Computed values

Compound & System & Method & Remark & O 1s binding energy shift in the initial-state approximation, relative to the O mean in the pristine film [eV] & Initial-state ΔBE(O 1s) vs. the same atom without the defect [eV] \\
\hline
amorphous InGaZnO$_4$ generated with a cooling rate of 3 K/ps & O atom (bonded to 1 Ga and 2 Zn; 2.77 Å from the defect) at an O vacancy holding two H (charge 0; as two H on metals; the missing O was bonded to 3 In and 1 Zn; nearest metals Zn at 1.9 Å, In at 2.2 Å, In at 2.2 Å, In at 2.3 Å and Ga at 3.1 Å) & r2SCAN & not checked against measurements; a learned potential made the glass; with the core hole its sign may differ & -0.32 & -0.02 \\